Computed values

When LaCsTe₂ in R-3m is calculated with r2SCAN+rVV10, the mean Bader charge (Cs) is 0.76 e, the mean Bader charge (La) is 1.77 e and the mean Bader charge (Te) is -1.26 e.
When Ca2AuSn in Amm2 is calculated with DFT-r2SCAN, the mean Bader charge (Ca) is 1.38 e, the mean Bader charge (Au) is -1.47 e and the mean Bader charge (Sn) is -1.28 e.